Computed values

In2ScAlN4 (Pm, monoclinic), +3% biaxial strain in the (100) plane, other dimensions held by DFT (PBEsol) => ⟨σ∥⟩ (tension positive) 9.582 GPa
AuAgTe4 (P2/c), -4.5% biaxial strain in the (100) plane by PBE+D3(BJ) => ⟨σ∥⟩ (tension positive) -2.377 GPa
WMoSe2Te2 (P-6m2), +2.4% biaxial strain in the (0001) plane by rev-vdW-DF2 => ⟨σ∥⟩ (tension positive) 4.025 GPa
MgLa2Ni2 (P4/mbm), -1% biaxial strain in the (001) plane by DFT (PBEsol) => ⟨σ∥⟩ (tension positive) -0.720 GPa
Ge4ScBi3Te10 (Pm, monoclinic), +0.75% biaxial strain in the (001) plane by DFT (r2SCAN) => ⟨σ∥⟩ (tension positive) 0.684 GPa
LiAgGa2S4 (I-42m, tetragonal), +2.4% biaxial strain in the (001) plane, other dimensions held by DFT (PBEsol) => ⟨σ∥⟩ (tension positive) 2.919 GPa
FeTi2S4 (C2/m, monoclinic), +3% biaxial strain in the (001) plane, other dimensions held by DFT (PBEsol) => ⟨σ∥⟩ (tension positive) 7.671 GPa
BaSrMo2O6 (P4/mmm, tetragonal), +1% biaxial strain in the (110) plane by DFT (PBEsol) => ⟨σ∥⟩ (tension positive) 3.386 GPa
GdCu5 (P6/mmm, hexagonal), +2% biaxial strain in the (0001) plane, other dimensions held by MACE-MPA-0 (machine-learned potential) => ⟨σ∥⟩ (tension positive) 4.164 GPa
monoclinic HfO2 (P21/c), +2% biaxial strain in the (001) plane by DFT (PBE) => ⟨σ∥⟩ (tension positive) 7.664 GPa
GeFe2O4 (Fd-3m), +1.5% biaxial strain in the (111) plane, other dimensions held by DFT (PBEsol) (remark: doubtful) => ⟨σ∥⟩ (tension positive) 5.757 GPa
Ge3Si3N8 (Pm, monoclinic), -1.2% biaxial strain in the (100) plane by DFT (PBE) => ⟨σ∥⟩ (tension positive) -4.846 GPa